DFT results

Within r2SCAN meta-GGA, a pair made of a W atom occupying a Hf lattice site and a vacancy on the Hf sublattice in monoclinic HfO₂ in P2₁/c (in the q = -2 charge state) is found to have an average partial charge from Bader analysis of 2 hafnium atoms 4.3 Å away from the defect center of 2.63 e and a Bader effective charge of an individual Hf atom at a distance of 4.5 Å from the defect center of 2.66 e.